DFT-r2SCAN run on Fe3Rh2Ir6 (P-1) finished: Fe 3d electron count per atom (filled states) = 6.5, occupied Fe 3d band centre relative to EF = -3.55 eV, Rh 4d electron count per atom (filled states) = 8.2, occupied Rh 4d band centre relative to EF = -3.15 eV, Ir 5d electron count per atom (filled states) = 7.9, occupied Ir 5d band centre relative to EF = -3.68 eV
DFT-r2SCAN run on ZrTiCo2 (Fm-3m) finished: Zr 4d electron count per atom (filled states) = 3.3, occupied Zr 4d band centre relative to EF = -2.59 eV, Ti 3d electron count per atom (filled states) = 2.8, occupied Ti 3d band centre relative to EF = -2.13 eV, Co 3d electron count per atom (filled states) = 7.8, occupied Co 3d band centre relative to EF = -2.54 eV
DFT-r2SCAN run on CaPdPtGa2 (I-4m2) finished: Pd 4d electron count per atom (filled states) = 9.3, occupied Pd 4d band centre relative to EF = -3.52 eV, Pt 5d electron count per atom (filled states) = 9.0, occupied Pt 5d band centre relative to EF = -3.64 eV, Ga 4s electron count per atom (filled states) = 1.3, occupied Ga 4s band centre relative to EF = -6.91 eV
DFT-r2SCAN run on triclinic Pt₃Ni₂ (P1̄, triclinic) finished: Ni 3d electron count per atom (filled states) = 8.7, occupied Ni 3d band centre relative to EF = -2.22 eV, Pt 5d electron count per atom (filled states) = 9.0, occupied Pt 5d band centre relative to EF = -3.64 eV
DFT-r2SCAN run on tetragonal GaNiTi₂ (P4/mmm, tetragonal) finished: Ti 3d electron count per atom (filled states) = 3.0, occupied Ti 3d band centre relative to EF = -1.83 eV, Ni 3d electron count per atom (filled states) = 8.8, occupied Ni 3d band centre relative to EF = -2.39 eV, Ga 4s electron count per atom (filled states) = 1.1, occupied Ga 4s band centre relative to EF = -6.94 eV
r2SCAN+rVV10 run on tetragonal CaTe₂ (I4/mcm, tetragonal) finished: Te 5s electron count per atom (filled states) = 1.9, DOS-weighted average of E − E_VBM over occupied Te 5s states = -11.67 eV, Te 5p electron count per atom (filled states) = 4.7, DOS-weighted average of E − E_VBM over occupied Te 5p states = -3.22 eV
DFT-r2SCAN run on cubic NiAsP (P2₁3, cubic) finished: Ni 3d electron count per atom (filled states) = 8.7, occupied Ni 3d band centre relative to EF = -2.86 eV, As 4s electron count per atom (filled states) = 1.7, occupied As 4s band centre relative to EF = -11.04 eV, As 4p electron count per atom (filled states) = 3.4, occupied As 4p band centre relative to EF = -3.77 eV
DFT-r2SCAN run on rhombohedral GaAuPd₂Sc₄ (R3̄m, rhombohedral) finished: Ga 4s electron count per atom (filled states) = 1.3, occupied Ga 4s band centre relative to EF = -6.55 eV, Ga 4p electron count per atom (filled states) = 2.8, occupied Ga 4p band centre relative to EF = -2.37 eV